Computed values

| Compound | Space group | System | Functional | Remark | Result |
|---|---|---|---|---|---|
| (001)-oriented monoclinic PtBa2Sb2 surface | C2/m | - | RPBE | - | adsorption energy of O by RPBE -0.32 eV |
| chalcopyrite CuGaTe2 | I-42d | (110) surface | RPBE | relaxed again to a volume 12% larger than its try's | adsorption energy of O by RPBE 1.45 eV; adsorption energy of CO by RPBE -0.44 eV; adsorption energy of O less that of CO by RPBE 1.89 eV |
| In17Sn12 | I-43m | (110) surface | RPBE | relaxed again to a volume 8% larger than its try's | adsorption energy of O by RPBE 0.64 eV; adsorption energy of CO by RPBE 0.00 eV; adsorption energy of O less that of CO by RPBE 0.64 eV |
| (10-10)-oriented hexagonal Re2B3 surface | P63/mmc | - | RPBE | - | adsorption energy of O by RPBE -0.74 eV |
| Y2Rh2Zn | Immm | (001) surface | RPBE | - | adsorption energy of O by RPBE -2.10 eV; adsorption energy of OH by RPBE -1.96 eV; adsorption energy of O less that of OH by RPBE -0.13 eV |
| (111)-oriented tetragonal AuPd2Fe surface | P4/mmm | slab: large | RPBE | - | adsorption energy of O by RPBE 0.78 eV; adsorption energy of CO by RPBE -0.90 eV; adsorption energy of O less that of CO by RPBE 1.681 eV |
| (111)-oriented CrB-type MoB surface | - | - | RPBE | - | adsorption energy of O by RPBE -0.72 eV; adsorption energy of C by RPBE 1.67 eV; adsorption energy of C less that of O by RPBE 2.385 eV |